Computed values

an intermediate of the gas-phase ligand exchange Ti(CH3)Cl3 + AlH3 → TiH(CH3)Cl2 + AlH2Cl (singlet, with both the old and the new bonds) was studied in PW6B95-D3(BJ)//ωB97X-D3(BJ) (remark: not checked against measurements), where its enthalpy at 298 K relative to the separated reactants equals -86.8 kJ/mol.

the reactant complex (RC) of WCl5(g) + cyclo[OSiH2OSiH2OSiH2](g) → W(OSiH2OSiH2OSiH2Cl)Cl4(g) (doublet; second reactant: a molecular model of a siloxane ring of three Si; surface modeled: silica) was studied in PBE0-D3(BJ)//ωB97X-D3(BJ) (remark: not checked against measurements; strong spin-orbit coupling is left out), where its enthalpy at 298 K relative to the separated reactants equals -48.8 kJ/mol.

Within ωB97M-V//ωB97X-D3(BJ), the reactant-side complex (gas-phase ligand exchange, RhCl(PF3)2 + SiH2Cl2 → RhH(PF3)2 + SiHCl3) (singlet) (remark: not checked against measurements) is found to have an enthalpy at 298 K relative to the separated reactants of -82.8 kJ/mol.

the product-side complex on the gas-phase ligand-exchange pathway from MoO2Br2 + Zn(C2H5)2 to MoO2(C2H5)Br + Zn(C2H5)Br (singlet) was studied in PBE0-D3(BJ)//ωB97X-D3(BJ) (remark: not checked against measurements), where its enthalpy at 298 K relative to the separated reactants equals -103.2 kJ/mol.